Computed values

the (11-20) GeSiCSn surface in P3m1 (7.4 Å thin film) was studied in PBEsol, where its ionization potential equals 4.59 eV.